Calculated properties

When a Si dangling bond (backed by three Si) near the interface of SiO2 on Si(001) (model 3) (0.8 Å into the Si from interface 2, total charge 0, reaction: Si• + H2O → Si-OH + H) is calculated with r2SCAN+rVV10 + transition-state theory with a kT/h prefactor (remark: one path at one site in one model; the bonds that change differ from those named; the released atom ends up bonded, not free; an end point may not be fully relaxed; the reactants have a lower arrangement; not checked against measurements), the log10 of the zero-point-corrected forward rate per second (at 125 °C) is 4.5 and the log10 of the zero-point-corrected forward rate per second (at 400 °C) is 8.2.

When the reaction AlH3(N(CH3)3)* → AlH3* + N(CH3)3* on Al/Sc-terminated Al3Sc(111) precovered with 5.2 I per nm² (periodic surface cell of 1.16 square nanometres) is calculated with harmonic transition-state theory on r2SCAN+rVV10//rev-vdW-DF2 (remark: the same calculation in rev-vdW-DF2 missed its lab check on clean surfaces' barriers; the layer rearranges into a higher form than its reference, and a lower one may exist; no saddle was found on the path; may be too fast, as any rise to the separated fragments isn't counted), the log10 of the forward rate constant in s⁻¹ (200 °C) is 1.4, the log10 of the forward rate constant in s⁻¹ (300 °C) is 3.8 and the log10 of the forward rate constant in s⁻¹ (400 °C) is 5.5.